r2SCAN+D3(BJ)-ATM gives ZrMoSi2C4 [P3m1] (P3m1 order with 40% unlike pairs) a volume of 12 Å³/atom.

DFT (LDA) gives ordered In0.5Ga0.5S0.25Te0.75 [#156] a calculated smallest direct gap of 0.183 eV.

PET-OMAD-S (machine-learned potential) predicts that intermetallic La3Zr3Pd8 [#146] has a volume of 20 Å³/atom.

PET-OMat-S (machine-learned potential) gives the rubidium thallium lutetium chloride Rb2TlLuCl6 [#123] a formation energy of -1.9 eV/atom.

DFT-r2SCAN predicts that intermetallic NiAgGa4 [#123] (-3% uniaxial strain along [001]) has a volume of 17 Å³/atom.

HSE03 predicts that LaYFe2CSi2 [#8] (-2.4% uniaxial strain along [010]) has a calculated band gap of 0.0 eV.

DFT-PBEsol gives CdGePSb [#9] (P1 order with 67% unlike pairs) a volume of 26 Å³/atom.

DFT-PBEsol gives CsCl-type NiTi a density of states within about 0.2 eV of the Fermi level of 1.368 states/eV per atom and a mean Fermi velocity of 3.458 10⁵ m/s.

DFT-PBEsol gives the platinum lead germanide Pt2PbGe2 [#194] a bulk modulus of 120 GPa.

PET-MAD-S 1.6 (machine-learned potential) gives Hf6N6TeS2 [#162] a shear modulus (Hill average) of 79.68 GPa, a Young's modulus (Hill average) of 205.1 GPa, an elastic constant C11 of 273.6 GPa, an elastic constant C12 of 145.1 GPa, an elastic constant C13 of 79.75 GPa and an elastic constant C33 of 291.3 GPa.

r2SCAN-L predicts that MgCr5O8 [F-43m] has a net magnetic moment of 1.1 μB/atom.

DFT-PBEsol predicts that intermetallic Pt4NiAl2Ru3 [#38] has a density of states within about 0.2 eV of the Fermi level of 1.036 states/eV per atom, a shear modulus (Hill average) of 113.2 GPa, a Young's modulus (Hill average) of 296.0 GPa, a Poisson's ratio (Hill average) of 0.308, a longitudinal speed of sound in a polycrystal of 5.308 km/s and a transverse speed of sound in a polycrystal of 2.796 km/s.